DFT results

formula; space group; case; theory; remark; result
scission of the Si-N bond of Si(NHSiH3)F2-NHSiH3 (a Si3N4 model cluster) by OH⁻ in aqueous solution; -; 3 additional explicit water molecules, 1 M etchant, associative mechanism; LC-ωPBE-D3(BJ)/SMD//B3LYP-D4; "this method missed its lab check; in ωB97M-V/SMD it lies below a neighboring minimum, so is no barrier from that side"; TS3 free energy vs. free reactants (H transfer with Si-N bond rupture, 25 °C) 3.6 kJ/mol
Al(CH3)2 surface species on a RuAl(100) slab with aluminum termination; -; -; rev-vdW-DF2; this method missed its lab check; reaction energy of formation from solid aluminum, gaseous CH4 and gaseous H2 0.85 eV
amorphous HfO2 film surface with an areal OH density of 6.7/nm²; -; MoCl5 adsorbed, slab cell with a surface area of 1.19 nm²; transition-state theory on optB88-vdW//r2SCAN+rVV10; "not checked against measurements; includes a rearrangement of the surface; one patch of a glass that a learned potential made"; "Arrhenius activation energy for molecular desorption (250 °C) 2.61 eV; common logarithm of k_des in s⁻¹ for the molecularly adsorbed species leaving intact at 150 °C -13.1; common logarithm of k_des in s⁻¹ for the molecularly adsorbed species leaving intact at 250 °C -7.1; common logarithm of k_des in s⁻¹ for the molecularly adsorbed species leaving intact at 350 °C -3.1; common logarithm of k_des in s⁻¹ for the molecularly adsorbed species leaving intact at 450 °C -0.2"
gaseous WOCl4; -; name: tetrachlorooxotungsten; ωB97X-D3(BJ); -; "W-O internuclear distance 1.660 Å; distance between the central W atom and a coordinating Cl atom 2.281 Å; Cl-W-Cl bond angle (min.) 87 degrees; max. bond angle Cl-W-Cl 152 degrees; θ(Cl–W–O) 104 degrees"
bare CoSi2(111), ending in a Si-Co-Si trilayer; -; S atom (bonded to H and C, and to Co of the surface) of intact adsorbed BuSH, coverage 0.91 per nm²; RPBE ΔSCF on r2SCAN+rVV10 geometries; not checked against measurements; core-level S 2p3/2 binding-energy shift (relative to S bonded to H and C in gaseous BuSH, after adding the adsorbate-free surface's work function) -0.43 eV
SiMe2(NMe2)2 adsorbed on hydroxylated hexagonal La2O3(0001), with 10.0 OH per nm²; -; intact molecule, surface coverage 0.83 nm^-2; ωB97M-V//r2SCAN+rVV10; "not checked against measurements; one of several forms of this termination; the surface is metastable, as it has a lower form"; energy of adsorption, negative when adsorption is favorable -0.97 eV
α-cristobalite SiO2(101) surface with 4.9 Si-H groups per nm²; -; "reaction BuSH → SBu* + H* (by S-H scission, opening one of the surface's Si-O bonds; BuSH = butanethiol), slab cell with a surface area of 1.63 nm²"; r2SCAN+rVV10; -; "H–O bond length of the newly formed bond in the product 0.96 Å; S–Si bond length of the newly formed bond in the product 2.13 Å"
reaction Ta((CH3)3CN)(N(CH3)2)N* → Ta((CH3)3CN)(N(CH3)2)* + N* on N-terminated ε-TaN(10-11); -; -; harmonic transition-state theory on RPBE//rev-vdW-DF2; -; "log10(kf/s⁻¹) at 200 °C 2.6; log10(kf/s⁻¹) at 300 °C 4.4; log10(kf/s⁻¹) at 400 °C 5.7; 300 °C reverse rate constant per site at unit coverages, log10(k/s⁻¹) 9.7"
nickel–niobium neutral-atom pair in isolation; -; lowest unrestricted SCF solution located; scalar-relativistic LDA; unlike r2SCAN's; net number of unpaired spins at a separation of 0.6 Å 3
gas-phase ion-pair formation e⁻ + nPrCOOH → CH3CH2CH2CO2⁺ (as loosely held pieces) + H⁻ + e⁻; -; parent molecule: butyric acid; PBE0-D3(BJ)//ωB97X-D3(BJ); not checked against measurements; thermochemical threshold at 0 K 10.29 eV
otherwise H-covered Si(110); -; band of the bend of SiH bonded to three Si (4 modes per cell) at the reacting site before the step SiH2Cl2(g) → SiH2Cl* + Cl* (at two bonded surface atoms (bare Ge and bare Ge)), 1.3 nm² cell; DFT-PBEsol; -; ω_harm (intensity-weighted mean) 590 cm^-1
amorphous InGaZnO4 (cooled at 3 K/ps); -; "In atom (with a share of the trapped electrons; neighbours O at 2.13, 2.20, 2.23, 2.35 and 2.46 Å; nearest metal Ga at 2.72 Å; 3.21 Å from the defect) at interstitial H (charge -1; as a hydroxyl; nearest metals Ga at 2.6 Å, Ga at 2.6 Å, Zn at 3.1 Å, Zn at 3.1 Å and Zn at 3.2 Å)"; LAK on r2SCAN geometries; "such values missed their lab check, which had only other elements; a learned potential made the glass; metals trap two of the electrons, and in HSE06 such forms are almost never as stable as charge +1; includes a lasting rearrangement of the glass"; "¹¹⁵In C_Q -201 MHz; EFG tensor asymmetry 0.61"
hydroxylated monoclinic ZrO2(-111) facet bearing 4.5 bridging OH groups per square nanometer; -; MoO2Cl2 adsorbed, slab cell with a surface area of 1.33 nm²; transition-state theory on rev-vdW-DF2//r2SCAN+rVV10; "not checked against measurements; includes a rearrangement of the surface"; "Arrhenius activation energy for molecular desorption (250 °C) 2.12 eV; common logarithm of k_des in s⁻¹ for the molecularly adsorbed species leaving intact at 150 °C -7.3; common logarithm of k_des in s⁻¹ for the molecularly adsorbed species leaving intact at 250 °C -2.5; common logarithm of k_des in s⁻¹ for the molecularly adsorbed species leaving intact at 350 °C 0.8; common logarithm of k_des in s⁻¹ for the molecularly adsorbed species leaving intact at 450 °C 3.2"
fluorine-terminated rutile SnO2(110) at 9.3 F nm⁻²; -; reaction Sn* + 4 F* + SiCl4(g) → Sn vacancy + SnF3Cl(g) + SiFCl3(g) at a top Sn atom (originally bonded to 5 O and 1 F), A = 1.29 nm² per surface cell; rev-vdW-DF2//r2SCAN+rVV10; "r2SCAN+rVV10 missed its lab check on which materials etch; sensitive to the slab's thickness"; ΔE_overall per atom removed 3.80 eV
h-BN; P63/mmc; substitutional oxygen impurity at the nitrogen site, at the measured lattice, charge 0, spin 1/2, about Cs symmetry, nucleus: N with 3 B at 1.43 to 1.46 Å, 2.91 Å from the atom with the most spin, mean of 2 alike; DFT-HSE06; -; "¹⁴N isotropic hyperfine coupling constant 0.74 MHz; dipolar hyperfine coupling T of ¹⁴N (A∥ = A_iso + 2T) 0.13 MHz; ¹⁴N nuclear quadrupole coupling constant 0.34 MHz; asymmetry parameter of the electric-field-gradient (EFG) tensor 0.74; Voronoi atomic spin population ρ 0.003 electrons"
Ge; P63/mmc; four-layer cubic inclusion on (0001), upper and lower faces combined; PBEsol on r2SCAN geometries; not checked against measurements; fault energy per unit area -150 mJ/m²
MoO(OH)Br2* + H* → MoOBr2* + H2O* step on the (321) surface of Mo; -; -; r2SCAN+rVV10//rev-vdW-DF2; "this method puts whole depositions too far uphill; a pose with a barely broken bond is lower"; reaction energy with each species adsorbed separately 1.33 eV
bilayer α-In2Se3 with AcBbA BcCaB stacking (tetrahedral sides facing each other); -; stacking written from the bottom layer up, anion sites capitalized; r2SCAN+rVV10; "not checked against measurements; a layer's own planes slip at some shifts, so it may keep its form only by symmetry"; "valence band edge position EV relative to E_vac above the slab (at 0.30 of the path from Γ to M) -6.703 eV; projected weight of the highest-energy valence band state on layer 1 from the bottom 32 %; projected weight of the highest-energy valence band state on layer 2 from the bottom 68 %; CBM at Γ vs. vacuum (top surface) -5.773 eV; proportion of the conduction-band-edge state localised in layer 1 from the bottom 48 %; proportion of the conduction-band-edge state localised in layer 2 from the bottom 52 %"
additional C atom in a-Ta4N5; -; average over simulation cells, without tunneling correction; RPBE + harmonic transition-state theory on rescaled r2SCAN geometries and vibrations; "not checked against measurements; the glass itself settled at a site, which makes this unsure; for H in metallic glasses such barriers are mostly above the measured ones; a learned potential made the glass; may be off by several orders of magnitude"; "decadic logarithm of the 25 °C diffusion constant in m²/s -59.0; decadic logarithm of the 100 °C diffusion constant in m²/s -48.5; decadic logarithm of the 400 °C diffusion constant in m²/s -29.9"
gas-phase ion-pair dissociation e⁻ + ZnH(NH2) → Zn(NH2)⁺ + H⁻ + e⁻; -; -; r2SCAN-D4//ωB97X-D3(BJ); not checked against measurements; thermochemical threshold at 0 K 10.87 eV
adatom of niobium on C40 NbSi2(11-20) with both Nb and Si in the outermost layer; -; non-reconstructed surface, lowest-γ termination; r2SCAN + transition-state theory with r2SCAN vibrations; "this method missed its lab check on pure metals' adatoms; a lower path may exist; uses lower magnetic states in which it wasn't relaxed; this ideal face wouldn't be stable in equilibrium"; "log10 of the in-plane defect diffusivity perpendicular to [001] in cm²/s at 300 °C -23.6; log₁₀ δD (surface mass transport, cm³/s, 100 °C, across [001], stoichiometric) -59.4; log₁₀ δD (surface mass transport, cm³/s, 300 °C, across [001], stoichiometric) -41.8; log₁₀ δD (surface mass transport, cm³/s, 400 °C, across [001], stoichiometric) -36.9"
porous organosilicate glass (SiCOH) with two methyl groups to three Si (modelled as Si27C18O45H54); -; reaction Si-CH3 + NH3 → Si-NH2 + CH4 of one molecule with one Si-CH3 bond, mean over 3 typical bonds; r2SCAN+rVV10; "barely checked against measurements; the glass is a bond-switching model; probably about 0.2 eV too low, to judge by coupled cluster on molecules"; "energy of the activated complex relative to the free gas and the bare glass 2.15 eV; ETS − E(lowest state of the molecule beside the bond) 2.48 eV"
CHCHCCHCHC* → CCHCHCCHC* + H* on Co(0001); -; -; rev-vdW-DF2; this method missed its lab check; activation energy from the adsorbed reactant 0.48 eV
a free-standing (100) film of 6 cation layers cut from polar orthorhombic (Pca21) Hf0.5Zr0.5O2; -; polar axis c, Hf and Zr in alternate planes, 1×2 cell, bare, doped with 1 La for Hf and 1 interstitial H per 51 Å² cell, dopants in the outermost cation layer at the face with the lower vacuum level before doping; PBEsol on r2SCAN+rVV10 geometries; "not checked against measurements; the doped film is only metastable"; "solution energy relative to hexagonal La2O3, H2O and monoclinic HfO2 -1.867 eV per La; doping-induced change in the vacuum-level step (face with the higher undoped vacuum level minus face with the lower) 0.96 eV"
HCHO on the mixed aluminum/rhodium-terminated RhAl (110) surface; -; -; RPBE//rev-vdW-DF2; the same calculation in rev-vdW-DF2 missed its lab check; "Ead (negative = bound) -0.47 eV; formation energy relative to CH4(g), H2O(g) and H2(g) 1.90 eV"
a free-standing (-111) film of 6 cation layers cut from monoclinic (P21/c) Hf0.5Zr0.5O2; -; Hf and Zr in alternate planes, bare, doped with 2 Gd for Hf and 1 O vacancy per 44 Å² cell, dopants in the second cation layer; one-shot HSE06 on r2SCAN+rVV10 orbitals and geometries; "the same calculation in r2SCAN+rVV10 missed its lab check; includes a move of the O vacancy to the surface"; segregation energy relative to the film center (negative if favorable) -0.500 eV per Gd
CHCHCCHCHO* → CHCHCCHCO* + H* on Cu(111); -; -; harmonic transition-state theory on RPBE//rev-vdW-DF2; -; "log10(kf/s⁻¹) at 200 °C 6.5; log10(kf/s⁻¹) at 300 °C 7.8; log10(kf/s⁻¹) at 400 °C 8.6; 300 °C reverse rate constant per site at unit coverages, log10(k/s⁻¹) 10.9"
HF attack on a Si(OSiH3)(OH)2-OSiH3 cluster representing SiO2 with Si–O bond rupture in aqueous medium; -; 1 further explicit water, etchant at 1 mol/L, associative path; ωB97M-V/C-PCM//B3LYP-D4; "this method missed its lab check; the change with temperature is unreliable"; log₁₀(k_TST/s⁻¹) per bond (80 °C, [etchant] = 1 M) -1.3
amorphous In-Ga-Zn oxide (In:Ga:Zn = 1:1:4); -; "Zn atom (neighbours O at 1.96, 1.98, 1.99 and 2.01 Å; nearest metal Zn at 2.89 Å; 2.5 Å from the defect) at interstitial H (charge +1; as a hydroxyl; nearest metals Zn at 2.3 Å, Zn at 2.5 Å, Zn at 2.5 Å, In at 2.6 Å and Ga at 2.7 Å)"; DFT-r2SCAN; "not checked against measurements; a learned potential made the glass; without the cell's charged background, about 0.2 eV higher per unit of positive charge; with the core hole its sign may differ"; "initial-state contribution to the Zn 1s binding energy shift from the average over Zn atoms in the defect-free film 0.35 eV; defect-induced initial-state shift in the Zn 1s binding energy of the same atom 0.15 eV"
Al; Fm-3m; free-standing 2.96 nm thick (110) film, 21 atomic layers, 300 K, current along [1-10], by projection on atomic spheres; DFT-r2SCAN; -; percentage of ballistic conductance due to states more than 75% localized within 5 Å of the surface 0.0 %
clean (0001) facet of Ru; -; reaction MeSH → CH3S* + H* (MeSH = methanethiol), slab cell with a surface area of 1.01 nm²; optB88-vdW//r2SCAN+rVV10; r2SCAN+rVV10 missed its lab check on barriers; "activation barrier from the adsorbed state 0.22 eV; ETS relative to the separated reactants -1.25 eV"
atomic O adsorbed on bare TiN(100); -; coverage 0.86 per nm²; rev-vdW-DF2; "the same calculation in r2SCAN+rVV10 missed its lab check; a bond of the surface opens"; "energy of adsorption, negative when adsorption is favorable -6.14 eV; adsorption energy using one-half the total energy of free O2 as the zero -3.05 eV"